Computed values

a-InGaO (In:Ga = 1:2), O atom (of a hydroxyl; neighbours Ga at 2.00 Å (which has 5 O), Ga at 2.14 Å (6 O), In at 2.32 Å (5 O); H at 0.987 Å; 0.99 Å from the defect) at interstitial H (charge -1; as a hydroxyl; nearest metals Ga at 2.5 Å, Ga at 2.5 Å, Ga at 2.5 Å, Ga at 2.6 Å and In at 2.8 Å) by HSE06 on r²SCAN geometries (remark: such values missed their lab check; a learned potential made the glass; metals trap two of the electrons, and in HSE06 such forms are almost never as stable as charge +1; includes a lasting rearrangement of the glass) -> ¹⁷O QCC (C_Q) -4.02 MHz, quadrupole asymmetry parameter η 0.56
amorphous In-Ga oxide (In:Ga = 2:1), O atom (neighbours Ga at 2.02 Å (which has 5 O), Ga at 2.02 Å (5 O), In at 2.11 Å (5 O), In at 2.36 Å (6 O); 3.03 Å from the defect) at an O vacancy (charge 0; the missing O was bonded to 2 In and 2 Ga; nearest metals In at 1.8 Å, Ga at 1.8 Å, In at 2.1 Å, Ga at 2.3 Å and Ga at 3.7 Å) by HSE06 on r²SCAN geometries (remark: such values missed their lab check; a learned potential made the glass) -> ¹⁷O QCC (C_Q) -2.43 MHz, quadrupole asymmetry parameter η 0.60
a-InGaO (In:Ga = 1:5), O atom (bonded to 1 In and 2 Ga; 2.87 Å from the defect) at interstitial H (charge +1; as a hydroxyl; nearest metals Ga at 2.5 Å, In at 2.6 Å, Ga at 2.6 Å, In at 2.6 Å and Ga at 2.7 Å) by HSE06 on r²SCAN geometries (remark: such values missed their lab check; a learned potential made the glass) -> ¹⁷O QCC (C_Q) 6.15 MHz
amorphous phase of In-Ga-Zn-O with 1:4:1 cation stoichiometry, O atom (bonded to 3 Ga; 3.31 Å from the defect) at an O vacancy holding one H (charge -1; as H on metal; the missing O was bonded to 2 Ga and 1 Zn; nearest metals Ga at 1.3 Å, Ga at 1.7 Å, Zn at 2.1 Å, Ga at 3.0 Å and Ga at 3.5 Å) by r²SCAN (remark: such values missed their lab check; a learned potential made the glass; metals trap two of the electrons, and in HSE06 such forms are almost never as stable as charge +1) -> ¹⁷O QCC (C_Q) 5.90 MHz, quadrupole asymmetry parameter η 0.30
a-GaZnO (Ga:Zn = 2:1), O atom (bonded to 2 Ga and 1 Zn; 1.63 Å from the defect) at an O vacancy with one H 3.4 Å away (charge +1; as H on metal; the missing O was bonded to 2 Ga and 1 Zn; the metals nearest to the vacant site are Ga at 1.7 Å, Ga at 2.0 Å, Zn at 2.1 Å, Ga at 3.3 Å and Zn at 3.4 Å) by HSE06 on r²SCAN geometries (remark: such values missed their lab check; a learned potential made the glass) -> ¹⁷O QCC (C_Q) 5.85 MHz
amorphous In-Ga-Zn oxide (In:Ga:Zn = 3:2:1), O atom (bonded to 3 In and 1 Ga; 3.90 Å from the defect) at an O vacancy holding one H (charge +1; as H on metal; the missing O was bonded to 1 In, 1 Ga and 1 Zn; nearest metals Ga at 1.8 Å, In at 2.1 Å, Zn at 2.3 Å, Ga at 3.1 Å and In at 3.7 Å) by HSE06 on r²SCAN geometries (remark: such values missed their lab check; a learned potential made the glass; the sign means little, as η is near 1) -> ¹⁷O QCC (C_Q) 2.44 MHz